{"formula": "CaMnSi2O6", "sg": "C2/c", "xc": "HSE06 with independent particles", "HSE06 Abbe number": 65.8, "electronic dielectric constant ε∞ (HSE06, IPA)": 2.83, "α_HSE06(193 nm) [per μm]": 3.47}